Calculated properties

PBE predicts that FeLiNbO<sub>4</sub> (space group Imma) (ferromagnetic) has a magnetic moment of 0.57 μB per atom.

PBEsol predicts that N<sub>2</sub>TaV (space group P4/mmm) has a density of 11.24 g/cm³, a mean distance to the nearest neighbour of 2.121 Å, a lattice constant a of 3.009 Å, a lattice constant c of 4.242 Å and a mean distance from the Ta site to its 6 nearest neighbours of 2.125 Å.

PBE+D3(BJ) gives ClHfN (space group R-3m) a lowest optical phonon at the zone centre (negative if imaginary) of 106.8 cm⁻¹.

PBEsol0 gives CO<sub>8</sub>Si<sub>2</sub>Sn (space group C2) (biaxially strained by -0.75% in the (001) plane) a calculated smallest direct gap of 5.435 eV.

MACE-MPA-0 (machine-learned potential) gives ordered W<sub>0.5</sub>Mo<sub>0.5</sub>N (space group P3m1) a shear modulus (Hill average) of 51.91 GPa, a Young's modulus (Hill average) of 143.5 GPa, an elastic constant C11 of 287.8 GPa, an elastic constant C12 of 201.0 GPa, an elastic constant C13 of 127.2 GPa and an elastic constant C33 of 338.8 GPa.

LAK predicts that BaO<sub>6</sub>Ru<sub>2</sub>Sr (space group P4/mmm) (+2% [110] uniaxial strain) has a magnetic moment of 0.42 μB per atom.

PBE+D2 gives a sheet of GeSb<sub>2</sub>SeTe<sub>3</sub> (under an in-plane biaxial strain of +2%) (remark: doubtful) an electron affinity of 4.14 eV.

AM05 gives face-centered cubic Mg a bulk modulus of 38 GPa. As measured, Mg (P63/mmc) has a bulk modulus of 35.6 GPa (isothermal).

r²SCAN+SOC predicts that CdHgSTe (space group P3m1) (+1% uniaxial strain along [0001]) has an energy relative to the unstrained cell of 0.573 meV/atom and a uniaxial stress, positive in tension of 0.620 GPa.

PBEsol predicts that CoMo (space group R-3m) has a density of states within about 0.4 eV of the Fermi level of 1.149 states/eV per atom and a largest spin moment on one atom of 0.917 μB.

PET-OMat-S (machine-learned potential) predicts that AuCu<sub>2</sub>Sn<sub>3</sub> (space group P-3m1) has a lowest optical phonon at the zone centre (negative if imaginary) of 33.66 cm⁻¹.

SCAN predicts that AsIn<sub>3</sub>P<sub>2</sub> (space group P3m1) (biaxially strained by +1.5% in the (0001) plane) has an energy relative to the unstrained cell of 4.672 meV/atom and a mean in-plane stress, positive in tension of 2.124 GPa.

PBE predicts that FeIrNi<sub>2</sub> (space group Pmm2) has a magnetic moment of 1.11 μB per atom.

PBE predicts that RuCoNiSi6 (space group P3m1) (-0.75% biaxial strain in the (0001) plane) has a volume of 13.7 Å³ per atom.

WC gives a sheet of ordered InSe<sub>0.5</sub>S<sub>0.5</sub> a lowest optical phonon at the zone centre (negative if imaginary) of 69.93 cm⁻¹.

PBEsol predicts that ordered W<sub>0.5</sub>Mo<sub>0.5</sub>O<sub>3</sub> (space group P4/mmm) (P4/mmm site ordering, fraction of unlike pairs = 33%) has an energy relative to the Fm-3m order of -0.992 meV/atom.